First-principles data

1. an SnS-type monolayer of SnGeS2 (Ge and S above, Sn and S below), in a form with the polar displacement along the diagonal, on its own relaxed lattice: GGA-PBEsol (remark: not checked against measurements) total energy with respect to the polar structure 17.76 meV per 4-atom cell
2. monolayer SnTe in the SnS structure, at +4% biaxial strain, in a form that is relaxed from a start with the two planes slid opposite ways, and the metals close together between the chalcogens, on the polar form's lattice: r²SCAN+rVV10 (remark: not checked against measurements) total energy with respect to the polar structure 159.26 meV per 4-atom cell
3. SnS-type monolayer SnS, at -1% biaxial strain, in a form that is relaxed from a start with the two planes slid opposite ways, and the metals close together between the chalcogens, on the polar form's lattice: r²SCAN (remark: not checked against measurements) total energy with respect to the polar structure 350.99 meV per 4-atom cell
4. an SnS-type monolayer of PbGeSe2 (Ge and Se above, Pb and Se below), in a form with the polar displacement along the diagonal, on its own relaxed lattice: r²SCAN+rVV10 (remark: not checked against measurements) total energy with respect to the polar structure 33.77 meV per 4-atom cell
5. an SnS-type monolayer of SnSiS2 (Si and S above, Sn and S below), in a form that is relaxed from a start with the two planes slid opposite ways, and the metals close together between the chalcogens, on the polar form's lattice: GGA-PBEsol (remark: not checked against measurements; the gap closes away from the polar form, so it's sensitive to the k-mesh) total energy with respect to the polar structure -307.82 meV per 4-atom cell
6. monolayer PbSnSe₂ in the SnS structure, Sn and Se on top, Pb and Se at the bottom, high-symmetry nonpolar form, relaxed lattice: DFT-LDA (remark: not checked against measurements; it has no polar well) total energy with respect to the polar structure 0.01 meV per 4-atom cell
7. monolayer GeTe in the SnS structure, in a form that is relaxed from a start with the two planes slid opposite ways, and the metals close together between the chalcogens, on the polar form's lattice: DFT-LDA (remark: not checked against measurements; the gap closes, so it's sensitive to the k-mesh) total energy with respect to the polar structure 150.68 meV per 4-atom cell
8. monolayer SnSe in the SnS structure, at +2% biaxial strain, in a form that is relaxed from a start with the two planes slid opposite ways, and the metals close together between the chalcogens, on the polar form's lattice: DFT-LDA (remark: not checked against measurements) total energy with respect to the polar structure 329.31 meV per 4-atom cell
9. an SnS-type monolayer of SiGeSe2 (Si and Se above, Ge and Se below), in a form that is relaxed from a start with the two planes slid opposite ways, and the metals close together between the chalcogens, on the polar form's lattice: DFT-LDA (remark: not checked against measurements; the gap closes, so it's sensitive to the k-mesh) total energy with respect to the polar structure -226.38 meV per 4-atom cell
10. single layer of SnS-type PbSnSeTe with Sn and Se in the upper sublayer and Pb and Te in the lower sublayer, high-symmetry nonpolar form, relaxed lattice: GGA-PBEsol (remark: not checked against measurements) total energy with respect to the polar structure 30.39 meV per 4-atom cell
11. single layer of SnS-type SiGeSeTe with Si and Se in the upper sublayer and Ge and Te in the lower sublayer, second-lowest form kept from a search in a 2×2 cell, on the polar form's lattice, space group P1: r²SCAN+rVV10 (remark: not checked against measurements; the gap closes away from the polar form, so it's sensitive to the k-mesh; only roughly relaxed, and may have returned to the polar or another known form) total energy with respect to the polar structure -39.00 meV per 4-atom cell